Relaxed structures from a DFT study of interstitial Ta at the 90° Shockley partial in Si (Fd-3m)

They can include metastable forms and reference structures, such as a clean host or a free molecule. Learned potentials proposed many of the starting structures, and made any amorphous part.

The defect in the dipole's cell (Si576Ta, charge -1), relaxed in r2SCAN:
577
Lattice="18.8433 -18.9121 -0.0004 21.0148 18.9121 -0.0003 0 0 15.3992" pbc="T T T"
Si 16.473 -12.983 0.026
Si 23.089 -12.99 0.043
Si 18.685 -12.197 0.029
Si 25.259 -12.152 0.042
Si 11.935 -9.844 0.019
Si 25.227 -9.817 0.001
Si 7.471 -6.66 0.04
Si 9.7 -5.789 0.039
Si 35.394 2.768 0.046
Si 30.755 3.392 0.026
Si 30.735 5.803 0.02
Si 32.964 6.671 0.027
Si 26.264 9.032 0.008
Si 28.496 9.854 0.021
Si 15.161 12.182 0.009
Si 21.752 12.203 0.023
Si 17.34 13.001 0.016
Si 23.968 12.99 0.036
Si 17.245 15.352 0.049
Si 21.017 -16.153 0.082
Si 16.583 -15.342 0.052
Si 9.688 -3.373 0.062
Si 31.796 -2.898 0.064
Si 5.065 -2.753 0.093
Si 37.977 -0.393 0.111
Si 35.734 0.411 0.118
Si 8.648 2.902 0.128
Si 4.347 3.569 0.092
Si 23.87 15.351 0.07
Si 19.424 16.157 0.06
Si 4.742 -0.395 0.238
Si 2.49 0.4 0.152
Si 31.382 -0.612 0.378
Si 9.086 0.622 0.529
Si 29.191 -0.591 1.431
Si 11.35 0.633 1.431
Si 15.721 -0.395 1.704
Si 13.136 -3.472 1.826
Si 28.646 -2.85 1.827
Si 15.433 -2.741 1.829
Si 22.458 -0.394 1.831
Si 17.978 0.395 1.78
Si 18.278 2.743 1.827
Si 11.774 2.915 1.789
Si 20.518 3.54 1.849
Si 13.988 3.602 1.811
Si 15.345 -12.193 1.947
Si 15.307 -9.825 1.92
Si 21.953 -9.837 1.924
Si 28.519 -9.782 1.88
Si 10.82 -9.021 1.946
Si 17.535 -9.046 1.916
Si 24.147 -9.023 1.921
Si 17.561 -6.685 1.882
Si 24.166 -6.677 1.893
Si 30.724 -6.749 1.89
Si 32.915 -5.967 1.944
Si 13.079 -5.851 1.877
Si 19.792 -5.896 1.884
Si 26.368 -5.882 1.877
Si 19.9 -3.538 1.855
Si 26.423 -3.535 1.872
Si 22.14 -2.737 1.865
Si 24.752 0.376 1.854
Si 25.024 2.719 1.861
Si 27.351 3.401 1.875
Si 27.38 5.805 1.903
Si 14.051 5.942 1.851
Si 20.631 5.9 1.877
Si 29.622 6.635 1.942
Si 16.257 6.711 1.868
Si 22.87 6.682 1.891
Si 9.687 6.812 1.869
Si 22.9 9.048 1.918
Si 29.615 9.035 1.943
Si 16.277 9.057 1.899
Si 11.898 9.84 1.882
Si 25.132 9.834 1.927
Si 18.477 9.854 1.909
Si 18.439 12.207 1.939
Si 17.713 -16.139 1.989
Si 19.907 -15.346 1.999
Si 13.125 -12.992 1.952
Si 19.798 -12.99 1.961
Si 21.993 -12.192 1.961
Si 10.823 -6.619 1.951
Si 6.315 -5.891 1.971
Si 32.862 -3.638 1.988
Si 6.241 -3.518 2.007
Si 35.001 -2.76 1.982
Si 8.46 -2.65 2.023
Si 39.048 0.413 2.037
Si 32.034 2.704 1.955
Si 5.443 2.77 2.029
Si 34.242 3.552 1.962
Si 7.569 3.667 2.04
Si 7.511 5.999 1.973
Si 25.105 12.208 1.957
Si 20.639 12.998 1.951
Si 20.537 15.355 1.983
Si 22.734 16.147 2
Si 1.431 -0.401 2.069
Si 34.732 -0.398 2.071
Si 5.805 0.421 2.193
Si 32.505 0.373 2.151
Si 8.083 -0.311 2.385
Si 12.361 -0.302 3.425
Si 14.651 0.409 3.603
Si 12.015 -2.645 3.743
Si 19.061 -0.4 3.704
Si 29.115 0.311 3.659
Si 21.315 0.391 3.729
Si 28.705 2.66 3.729
Si 14.994 2.752 3.728
Si 10.772 3.765 3.739
Si 18.643 -9.839 3.847
Si 25.23 -9.811 3.849
Si 14.188 -9.026 3.842
Si 20.855 -9.046 3.845
Si 27.424 -9.023 3.807
Si 14.2 -6.652 3.806
Si 20.88 -6.691 3.814
Si 27.421 -6.698 3.801
Si 29.629 -5.981 3.806
Si 16.45 -5.895 3.8
Si 23.092 -5.882 3.816
Si 29.632 -3.658 3.795
Si 16.539 -3.534 3.759
Si 23.202 -3.531 3.796
Si 18.796 -2.753 3.767
Si 25.412 -2.696 3.805
Si 25.775 -0.367 3.832
Si 21.613 2.744 3.765
Si 17.217 3.542 3.754
Si 23.883 3.508 3.763
Si 17.322 5.901 3.789
Si 23.98 5.875 3.809
Si 10.779 6.071 3.781
Si 26.232 6.649 3.797
Si 19.54 6.697 3.802
Si 12.997 6.752 3.779
Si 26.263 9.039 3.845
Si 12.997 9.074 3.8
Si 19.57 9.056 3.832
Si 15.195 9.846 3.829
Si 21.787 9.843 3.843
Si 21.016 -16.151 3.934
Si 16.581 -15.34 3.91
Si 16.473 -12.982 3.88
Si 23.09 -12.987 3.893
Si 18.684 -12.197 3.881
Si 25.261 -12.147 3.891
Si 11.957 -9.815 3.869
Si 7.473 -6.66 3.891
Si 9.701 -5.789 3.89
Si 9.688 -3.372 3.913
Si 5.065 -2.751 3.944
Si 31.767 -2.808 3.885
Si 35.39 2.772 3.91
Si 30.899 3.499 3.887
Si 4.347 3.571 3.943
Si 30.797 5.874 3.867
Si 33.009 6.716 3.879
Si 28.498 9.852 3.87
Si 15.162 12.181 3.865
Si 21.752 12.205 3.873
Si 17.341 13.002 3.868
Si 23.968 12.991 3.885
Si 17.248 15.354 3.905
Si 23.87 15.352 3.922
Si 19.427 16.159 3.914
Si 38.002 -0.388 3.968
Si 2.489 0.402 4.012
Si 35.773 0.422 3.983
Si 8.647 2.901 3.977
Si 31.406 -0.468 4.06
Si 4.742 -0.394 4.093
Si 9.085 0.622 4.378
Si 11.351 0.633 5.28
Ta 27.358 1.04 5.449
Si 15.726 -0.395 5.551
Si 24.443 0.335 5.591
Si 17.984 0.395 5.622
Si 11.774 2.915 5.638
Si 28.518 -9.783 5.727
Si 30.725 -6.759 5.724
Si 17.54 -6.705 5.732
Si 24.163 -6.684 5.742
Si 13.08 -5.852 5.728
Si 19.764 -5.926 5.732
Si 26.369 -5.898 5.729
Si 19.849 -3.578 5.7
Si 26.441 -3.555 5.711
Si 13.138 -3.472 5.677
Si 22.068 -2.794 5.704
Si 15.436 -2.741 5.679
Si 22.239 -0.46 5.704
Si 24.925 2.615 5.66
Si 18.284 2.743 5.675
Si 20.526 3.542 5.689
Si 27.455 3.505 5.72
Si 13.988 3.601 5.659
Si 14.052 5.941 5.698
Si 20.634 5.901 5.722
Si 27.366 5.874 5.718
Si 16.258 6.711 5.718
Si 22.872 6.684 5.73
Si 9.687 6.811 5.717
Si 11.899 9.833 5.721
Si 17.709 -16.141 5.846
Si 13.117 -13.003 5.812
Si 19.795 -12.992 5.813
Si 15.337 -12.204 5.803
Si 21.991 -12.195 5.812
Si 15.297 -9.837 5.772
Si 21.95 -9.841 5.774
Si 17.523 -9.062 5.768
Si 10.822 -9.022 5.798
Si 24.145 -9.029 5.771
Si 10.824 -6.619 5.804
Si 6.316 -5.892 5.821
Si 32.901 -5.937 5.778
Si 32.831 -3.596 5.811
Si 28.664 -2.844 5.756
Si 34.986 -2.752 5.826
Si 32.024 2.679 5.835
Si 34.226 3.541 5.837
Si 7.511 5.998 5.822
Si 29.635 6.633 5.79
Si 22.9 9.049 5.762
Si 29.617 9.036 5.796
Si 16.276 9.057 5.751
Si 25.133 9.832 5.771
Si 18.476 9.855 5.759
Si 18.437 12.209 5.791
Si 25.107 12.206 5.805
Si 20.638 12.999 5.802
Si 20.535 15.356 5.837
Si 19.903 -15.349 5.852
Si 6.242 -3.518 5.858
Si 8.461 -2.65 5.873
Si 1.423 -0.402 5.931
Si 34.692 -0.395 5.889
Si 39.037 0.41 5.908
Si 5.443 2.769 5.879
Si 7.57 3.666 5.89
Si 22.733 16.147 5.853
Si 29.256 -0.565 6.022
Si 32.436 0.336 5.993
Si 5.806 0.421 6.046
Si 8.084 -0.311 6.236
Si 12.365 -0.301 7.275
Si 25.508 -0.442 7.548
Si 14.656 0.408 7.453
Si 23.148 -3.563 7.633
Si 16.53 -3.542 7.615
Si 18.785 -2.758 7.623
Si 25.361 -2.783 7.623
Si 12.016 -2.644 7.593
Si 19.013 -0.401 7.577
Si 21.241 0.406 7.613
Si 21.61 2.749 7.612
Si 14.995 2.752 7.576
Si 17.219 3.54 7.602
Si 23.89 3.509 7.598
Si 10.775 3.765 7.588
Si 17.324 5.898 7.638
Si 23.98 5.879 7.644
Si 10.78 6.071 7.629
Si 19.542 6.695 7.65
Si 12.999 6.751 7.626
Si 12.998 9.073 7.645
Si 16.466 -12.991 7.734
Si 23.086 -12.994 7.744
Si 18.677 -12.206 7.733
Si 25.256 -12.158 7.741
Si 11.933 -9.85 7.721
Si 18.635 -9.849 7.698
Si 25.221 -9.826 7.7
Si 20.847 -9.059 7.696
Si 14.169 -9.049 7.693
Si 27.415 -9.047 7.657
Si 7.473 -6.661 7.741
Si 14.189 -6.668 7.659
Si 20.862 -6.706 7.662
Si 27.409 -6.729 7.651
Si 29.631 -6.071 7.661
Si 16.44 -5.905 7.653
Si 23.073 -5.909 7.663
Si 9.701 -5.789 7.741
Si 29.631 -3.777 7.663
Si 31.733 -2.837 7.738
Si 28.467 2.643 7.672
Si 30.776 3.371 7.736
Si 30.735 5.785 7.725
Si 26.233 6.65 7.666
Si 32.961 6.665 7.731
Si 26.263 9.039 7.689
Si 19.57 9.055 7.68
Si 21.788 9.842 7.69
Si 15.19 9.86 7.673
Si 28.498 9.851 7.722
Si 15.151 12.2 7.703
Si 21.753 12.203 7.722
Si 17.334 13.009 7.717
Si 23.968 12.99 7.733
Si 21.014 -16.155 7.785
Si 16.572 -15.35 7.766
Si 9.69 -3.373 7.763
Si 5.065 -2.752 7.795
Si 31.158 -0.549 7.806
Si 37.945 -0.393 7.824
Si 27.728 0.303 7.786
Si 35.689 0.402 7.843
Si 35.38 2.761 7.771
Si 8.65 2.901 7.827
Si 4.344 3.566 7.793
Si 17.233 15.361 7.753
Si 23.871 15.351 7.771
Si 19.414 16.16 7.763
Si 4.741 -0.395 7.945
Si 2.486 0.398 7.868
Si 9.09 0.622 8.228
Si 11.355 0.634 9.13
Si 29.027 -0.607 9.435
Si 15.71 -0.396 9.414
Si 13.134 -3.476 9.529
Si 28.596 -2.906 9.549
Si 15.43 -2.743 9.533
Si 22.314 -0.392 9.53
Si 17.961 0.395 9.495
Si 24.541 0.413 9.498
Si 18.28 2.742 9.527
Si 24.953 2.745 9.548
Si 11.776 2.916 9.488
Si 20.523 3.543 9.541
Si 27.259 3.479 9.547
Si 13.991 3.602 9.509
Si 14.053 5.942 9.547
Si 21.941 -9.852 9.626
Si 15.291 -9.845 9.622
Si 28.518 -9.792 9.578
Si 17.521 -9.06 9.618
Si 10.812 -9.031 9.647
Si 24.135 -9.046 9.622
Si 30.734 -6.794 9.583
Si 17.546 -6.698 9.583
Si 24.144 -6.706 9.592
Si 13.075 -5.857 9.579
Si 19.776 -5.908 9.584
Si 26.344 -5.931 9.574
Si 32.896 -5.937 9.629
Si 26.389 -3.597 9.558
Si 19.871 -3.549 9.554
Si 22.102 -2.747 9.558
Si 20.632 5.902 9.573
Si 27.337 5.853 9.595
Si 29.601 6.615 9.64
Si 16.259 6.712 9.564
Si 22.872 6.681 9.575
Si 9.687 6.804 9.568
Si 22.901 9.047 9.608
Si 29.61 9.022 9.646
Si 16.275 9.059 9.592
Si 11.905 9.806 9.578
Si 25.133 9.832 9.62
Si 18.476 9.854 9.608
Si 18.434 12.21 9.637
Si 20.636 12.998 9.65
Si 17.705 -16.148 9.696
Si 19.899 -15.355 9.703
Si 13.095 -13.028 9.66
Si 19.79 -12.999 9.664
Si 15.32 -12.216 9.651
Si 21.985 -12.204 9.663
Si 10.82 -6.626 9.654
Si 6.316 -5.892 9.671
Si 32.827 -3.593 9.663
Si 6.243 -3.519 9.707
Si 34.974 -2.741 9.677
Si 8.462 -2.65 9.723
Si 31.965 2.642 9.684
Si 5.444 2.767 9.728
Si 34.184 3.51 9.686
Si 7.57 3.663 9.739
Si 7.51 5.994 9.672
Si 25.107 12.205 9.652
Si 20.53 15.355 9.683
Si 22.73 16.144 9.701
Si 1.408 -0.407 9.779
Si 34.555 -0.399 9.751
Si 32.203 0.267 9.795
Si 39.011 0.401 9.753
Si 5.81 0.419 9.894
Si 8.087 -0.311 10.085
Si 12.361 -0.301 11.13
Si 27.875 0.313 11.276
Si 14.649 0.41 11.314
Si 12.015 -2.645 11.445
Si 19.041 -0.4 11.427
Si 25.628 -0.397 11.397
Si 14.995 2.755 11.429
Si 10.773 3.764 11.438
Si 18.636 -9.846 11.547
Si 25.222 -9.828 11.55
Si 14.165 -9.053 11.542
Si 20.848 -9.053 11.545
Si 27.416 -9.05 11.507
Si 14.189 -6.671 11.508
Si 20.87 -6.696 11.513
Si 27.409 -6.732 11.497
Si 29.629 -6.064 11.495
Si 16.441 -5.905 11.503
Si 23.081 -5.894 11.513
Si 29.623 -3.765 11.47
Si 16.534 -3.542 11.465
Si 23.17 -3.539 11.487
Si 18.792 -2.754 11.476
Si 25.384 -2.748 11.476
Si 21.286 0.407 11.465
Si 28.367 2.641 11.467
Si 21.598 2.756 11.473
Si 17.221 3.543 11.456
Si 23.864 3.545 11.48
Si 17.324 5.902 11.488
Si 23.97 5.905 11.508
Si 10.78 6.07 11.481
Si 13 6.743 11.481
Si 19.544 6.695 11.503
Si 26.224 6.675 11.519
Si 13.001 9.062 11.503
Si 19.571 9.054 11.53
Si 26.255 9.052 11.548
Si 21.79 9.838 11.54
Si 15.193 9.851 11.52
Si 15.155 12.189 11.546
Si 21.018 -16.156 11.632
Si 16.563 -15.354 11.611
Si 16.461 -12.994 11.58
Si 23.087 -12.995 11.593
Si 18.674 -12.206 11.581
Si 25.257 -12.16 11.592
Si 11.927 -9.857 11.57
Si 7.472 -6.662 11.59
Si 9.701 -5.79 11.59
Si 9.689 -3.373 11.613
Si 31.745 -2.87 11.614
Si 5.065 -2.754 11.642
Si 35.366 2.754 11.611
Si 30.721 3.357 11.576
Si 4.348 3.565 11.642
Si 30.717 5.778 11.574
Si 32.948 6.654 11.578
Si 28.495 9.851 11.57
Si 21.753 12.2 11.57
Si 17.334 13.008 11.564
Si 23.97 12.983 11.584
Si 23.871 15.346 11.619
Si 17.233 15.361 11.595
Si 19.413 16.158 11.611
Si 37.918 -0.398 11.669
Si 2.489 0.398 11.707
Si 35.643 0.391 11.677
Si 8.648 2.901 11.677
Si 4.742 -0.397 11.79
Si 31.238 -0.589 11.873
Si 9.086 0.623 12.078
Si 29.03 -0.61 13.037
Si 11.348 0.635 12.981
Si 15.728 -0.393 13.264
Si 17.988 0.397 13.347
Si 11.774 2.916 13.338
Si 28.516 -9.788 13.431
Si 30.729 -6.781 13.428
Si 17.552 -6.693 13.433
Si 24.157 -6.692 13.44
Si 13.079 -5.854 13.428
Si 19.783 -5.902 13.435
Si 26.361 -5.918 13.421
Si 26.419 -3.58 13.4
Si 13.139 -3.472 13.378
Si 19.883 -3.543 13.406
Si 28.637 -2.897 13.374
Si 15.438 -2.74 13.384
Si 22.116 -2.738 13.412
Si 22.372 -0.387 13.383
Si 24.623 0.407 13.355
Si 18.284 2.746 13.383
Si 24.967 2.748 13.401
Si 20.527 3.544 13.408
Si 27.269 3.488 13.394
Si 13.988 3.603 13.362
Si 14.052 5.943 13.403
Si 20.634 5.903 13.43
Si 27.34 5.861 13.438
Si 16.258 6.714 13.416
Si 22.871 6.688 13.444
Si 9.686 6.807 13.419
Si 16.276 9.06 13.444
Si 11.901 9.815 13.427
Si 17.713 -16.144 13.536
Si 19.906 -15.35 13.547
Si 13.099 -13.019 13.505
Si 19.795 -12.994 13.51
Si 15.325 -12.21 13.499
Si 21.99 -12.198 13.511
Si 15.295 -9.84 13.471
Si 21.948 -9.844 13.474
Si 17.525 -9.055 13.467
Si 10.814 -9.027 13.496
Si 24.142 -9.035 13.47
Si 10.823 -6.622 13.502
Si 32.909 -5.973 13.482
Si 6.315 -5.892 13.52
Si 32.85 -3.643 13.516
Si 34.984 -2.759 13.531
Si 31.964 2.655 13.523
Si 34.188 3.521 13.523
Si 7.51 5.995 13.523
Si 29.601 6.625 13.49
Si 29.611 9.029 13.495
Si 22.9 9.052 13.467
Si 25.134 9.83 13.484
Si 18.477 9.854 13.457
Si 18.436 12.208 13.485
Si 25.106 12.204 13.509
Si 20.638 12.995 13.498
Si 20.534 15.353 13.53
Si 22.732 16.144 13.547
Si 6.241 -3.519 13.556
Si 8.46 -2.65 13.572
Si 1.416 -0.406 13.616
Si 34.608 -0.411 13.64
Si 39.024 0.405 13.579
Si 5.444 2.767 13.578
Si 7.57 3.664 13.59
Si 32.313 0.3 13.75
Si 5.808 0.419 13.741
Si 8.085 -0.312 13.934
Si 12.359 -0.301 14.975
Si 28.055 0.327 15.036
Si 25.756 -0.385 15.241
Si 14.648 0.409 15.156
Si 29.636 -6.034 15.344
Si 29.647 -3.728 15.324
Si 16.543 -3.537 15.315
Si 23.197 -3.524 15.335
Si 18.804 -2.75 15.328
Si 25.419 -2.728 15.321
Si 12.013 -2.644 15.292
Si 19.074 -0.398 15.28
Si 21.334 0.399 15.323
Si 21.619 2.749 15.333
Si 28.422 2.66 15.292
Si 14.991 2.753 15.278
Si 17.213 3.544 15.305
Si 23.894 3.528 15.348
Si 10.773 3.766 15.289
Si 17.321 5.902 15.338
Si 10.78 6.072 15.332
Si 12.997 6.754 15.333
Si 18.645 -9.837 15.395
Si 14.173 -9.044 15.391
Si 20.857 -9.044 15.394
Si 27.42 -9.032 15.359
Si 14.195 -6.664 15.357
Si 20.883 -6.686 15.363
Si 27.416 -6.71 15.354
Si 16.448 -5.899 15.353
Si 23.096 -5.881 15.361
Si 23.982 5.891 15.367
Si 26.244 6.642 15.386
Si 19.54 6.696 15.354
Si 12.996 9.077 15.357
Si 19.57 9.055 15.381
Si 15.195 9.847 15.376
Si 21.788 9.841 15.395
